First-principles data

Crystal	Case	Method	Remark	Result
rock salt-type ZnO:Na,Ga (16.7% Na, 16.7% Ga, relative to all cations)	stress-free, one quasi-random Zn32Na8Ga8O48 cell	HSE06 on r2SCAN+rVV10 geometries	the same calculation in r2SCAN+rVV10 missed its lab check	energy relative to the wurtzite phase 126.6 meV per formula unit
amorphous In-Ga mixed oxide with a molar In-to-Ga ratio of 1:2	O atom (bonded to 1 In and 2 Ga; 3.69 Å from the defect) at interstitial H (charge -1; as a hydroxyl; nearest metals Ga at 2.5 Å, In at 2.7 Å, Ga at 2.8 Å, Ga at 3.0 Å and In at 3.1 Å)	LAK on r2SCAN geometries	such values missed their lab check; a learned potential made the glass; metals trap two of the electrons, and in HSE06 such forms are almost never as stable as charge +1	quadrupole coupling C_Q of ¹⁷O 5.01 MHz
amorphous Ga2O3	O atom (neighbours Ga at 1.80 Å (which has 4 O), Ga at 1.84 Å (4 O), Ga at 2.10 Å (5 O); 2.5 Å from the defect) at an O vacancy (charge 0; the missing O was bonded to 4 Ga; nearest metals Ga at 1.2 Å, Ga at 1.7 Å, Ga at 2.2 Å, Ga at 2.5 Å and Ga at 3.5 Å)	r2SCAN meta-GGA	such values missed their lab check; a learned potential made the glass	quadrupole coupling C_Q of ¹⁷O -5.75 MHz; field-gradient asymmetry η 0.82
SiHI2 adsorbed on Ru/Si-terminated CsCl-type RuSi(110) precovered with 2.1 tmm per nm²	0.97 nm² cell, tmm: trimethylenemethane	r2SCAN+rVV10//rev-vdW-DF2	the same calculation in rev-vdW-DF2 missed its lab check on clean surfaces	formation energy (against HI(g), SiH4(g) and H2(g)) -3.62 eV; change in adsorption energy from the clean surface (positive if weaker) 0.03 eV
amorphous SiO2 with 4.1 OH per nm²	Sn atom (in Br2Sn; bonded to 2 Br, and to 2 O of the surface) of the adsorbed product of the step O-H* + O-SnBr3* → (O)2SnBr2* + HBr (earlier: SnBr4 binds at O-H and loses Br as HBr), coverage 0.69 per nm²	PBEsol ΔSCF on r2SCAN+rVV10 geometries	not checked against measurements; one small patch, and a learned potential made the glass; the surface is metastable, as it has a lower form; the product may have lower forms	core-level Sn 3d5/2 binding-energy shift (relative to Sn bonded to 4 Br in gaseous SnBr4) -0.22 eV
hydroxylated (001) face of monoclinic-phase HfO₂ with bridge-bonded OH at an areal density of 7.6 nm⁻²	band of the bend of OH bonded to two Hf (the highest in wavenumber of 3 such; 4 modes per cell), 1.1 nm² cell	r2SCAN+rVV10	such values missed their lab check in r2SCAN+rVV10	harmonic wavenumber (intensity-weighted mean) 1108 cm-1; harmonic wavenumber with D in place of H 801 cm-1
W(110) (clean surface)	C atom (bonded to 3 H and C) of intact adsorbed Pt(MeCp)Me3, coverage 0.88 per nm²	PBEsol ΔSCF on r2SCAN+rVV10 geometries	not checked against measurements; partly dissociated, with a bond stretched by over 18%; at best metastable, as a reacted form is lower	core-level C 1s binding-energy shift (relative to C bonded to 3 H and C in gaseous Pt(MeCp)Me3, after adding the adsorbate-free surface's work function) -1.09 eV
parallel bilayer of H-WTe2 on SnS2 sliding from AbC AbA to AbC BcB stacking	sites lettered from the bottom, anions in capitals, strained to a common lattice	rev-vdW-DF2	not checked against measurements; rough, as the gap is nearly or fully closed; sensitive to the choice of valence shells	interlayer binding energy (in AbC BcB stacking) 21.14 meV/Å²; sliding barrier (out of AbC BcB stacking) 26.61 meV per unit cell; sliding barrier per area (out of AbC BcB stacking) 2.376 meV/Å²; sliding barrier (out of AbC AbA stacking) 15.75 meV per unit cell; peak interlayer shear stress (out of AbC BcB stacking) 536 MPa
(111) surface of TiN with a full oxygen overlayer where the next nitrogen layer would lie and hydrogen on every third oxygen atom	Hf atom (in C11H24HfN3, which has no bond to the surface; bonded to 3 N and 5 C) of reacted HfCp(NMe2)3 (turned into C11H24HfN3 (with H from the slab, with no bond to the surface)), coverage 0.62 per nm²	r2SCAN on r2SCAN+rVV10 geometries	an idealized termination; other products may be lower	Bader charge of Hf (ground state) 2.27 e
Pt(111) (clean surface)	O atom (bonded to C; O-C 1.14 Å; one of 3 alike) of intact adsorbed Mo(CO)6, coverage 0.94 per nm²	r2SCAN on r2SCAN+rVV10 geometries	at best metastable, as a reacted form is lower; a charge-transfer final state, so the main line may lie higher	Bader charge of O (with the core hole, counting its charge) -0.71 e; adsorbate's gain of Bader electrons with the core hole (which overstates the charge transfer) 0.86
aqueous SiF3-OAl(OH)2(H2O)	before any attack on the bond shown by the dash	ωB97M-V/SMD//B3LYP-D4	-	Si-O Wiberg bond order (bond to the leaving group) 0.89; intrinsic atomic orbital charge on the central Si 2.13 e; intrinsic atomic orbital charge on the leaving O -1.06 e; HOMO energy -11.060 eV; LUMO energy (may be a diffuse state) 0.412 eV
amorphous In-Zn mixed oxide with a molar In-to-Zn ratio of 1:2	O atom (bonded to 1 In and 3 Zn; 2.68 Å from the defect) at an O vacancy (charge +2; the missing O was bonded to 4 Zn; nearest metals Zn at 2.0 Å, Zn at 2.4 Å, Zn at 2.8 Å, Zn at 2.8 Å and Zn at 3.1 Å)	r2SCAN meta-GGA	not checked against measurements; a learned potential made the glass; includes a lasting rearrangement of the glass; without the cell's charged background, about 0.2 eV higher per unit of positive charge; with the core hole its sign may differ	initial-state O 1s binding-energy shift (relative to its element's mean in the defect-free film) 0.42 eV; initial-state O 1s binding-energy shift (relative to the same atom without the defect) 0.37 eV